DFT results

Q: What does DFT-r2SCAN give for Hf3Pt3Sb4 (space group I-43d)?
A: The size of the Sb NMR quadrupolar coupling CQ is 210 MHz and the Sb NQR frequency ν_NQR (highest line) is 62.9 MHz.

Task: estimate the DFT-r2SCAN result for BaZnOSe (space group #186).
Answer: size of the Zn NMR quadrupolar coupling CQ 21.2 MHz, Zn NQR frequency ν_NQR (highest line) 6.35 MHz, zz component of the O electric-field-gradient tensor in its principal axis system 5.87 ×10²¹ V/m², electric field gradient asymmetry η at the oxygen nucleus 0.00, size of the O NMR quadrupolar coupling CQ 3.63 MHz and O NQR frequency ν_NQR (highest line) 1.09 MHz

Q: What does DFT-r2SCAN give for the lanthanum iridium bismuth antimonide La₂Ir₄BiSb₃ (space group #115)?
A: The size of the Bi NMR quadrupolar coupling CQ is 292 MHz and the Bi NQR frequency ν_NQR (highest line) is 48.7 MHz.

Task: estimate the DFT-r2SCAN result for the cesium calcium bismuth fluoride CsCaBiF₆ (space group #74).
Answer: size of the Ca NMR quadrupolar coupling CQ 3.53 MHz, Ca NQR frequency ν_NQR (highest line) 0.754 MHz, zz component of the Bi electric-field-gradient tensor in its principal axis system 14.2 ×10²¹ V/m², electric field gradient asymmetry η at the bismuth nucleus 0.80, size of the Bi NMR quadrupolar coupling CQ 145 MHz and Bi NQR frequency ν_NQR (highest line) 22.8 MHz

Q: What does r2SCAN+rVV10 give for MnSbSe₂I (space group #12)?
A: The size of the I NMR quadrupolar coupling CQ is 272 MHz and the I NQR frequency ν_NQR (highest line) is 81.5 MHz.

Task: estimate the DFT-r2SCAN result for Mg2Pd5ZnB2 (space group P4/mbm).
Answer: size of the Zn NMR quadrupolar coupling CQ 3.10 MHz, Zn NQR frequency ν_NQR (highest line) 0.929 MHz, zz component of the B electric-field-gradient tensor in its principal axis system -0.50 ×10²¹ V/m², electric field gradient asymmetry η at the boron nucleus 0.39, size of the B NMR quadrupolar coupling CQ 0.488 MHz and B NQR frequency ν_NQR (highest line) 0.250 MHz

Task: estimate the DFT-r2SCAN result for Nd₂V₂O₄(SeO₃)₄·H₂O (space group #15).
Answer: size of the H NMR quadrupolar coupling CQ 0.282 MHz and H NQR frequency ν_NQR (highest line) 0.219 MHz

Task: estimate the DFT-r2SCAN result for La2Au3Zn4Ga (space group P-4m2).
Answer: size of the Ga NMR quadrupolar coupling CQ 30.9 MHz and Ga NQR frequency ν_NQR (highest line) 15.5 MHz

Task: estimate the DFT-r2SCAN result for the calcium scandium rhodium oxide Ca₂ScRhO₆ (space group #14).
Answer: size of the Sc NMR quadrupolar coupling CQ 3.78 MHz, Sc NQR frequency ν_NQR (highest line) 0.804 MHz, zz component of the Rh electric-field-gradient tensor in its principal axis system 1.02 ×10²¹ V/m² and electric field gradient asymmetry η at the rhodium nucleus 0.28

Task: estimate the DFT-r2SCAN result for HfZr2NiPd3As4 (space group Pm).
Answer: size of the Ni NMR quadrupolar coupling CQ 15.1 MHz and Ni NQR frequency ν_NQR (highest line) 7.70 MHz

Task: estimate the DFT-r2SCAN result for Ni₂Ru₂Rh₇ intermetallic (space group #2).
Answer: size of the Ru NMR quadrupolar coupling CQ 14.4 MHz and Ru NQR frequency ν_NQR (highest line) 4.04 MHz

Task: estimate the DFT-r2SCAN result for BaSrMg2 (space group P4/mmm).
Answer: size of the Sr NMR quadrupolar coupling CQ 7.98 MHz, Sr NQR frequency ν_NQR (highest line) 1.33 MHz and zz component of the Mg electric-field-gradient tensor in its principal axis system -0.03 ×10²¹ V/m²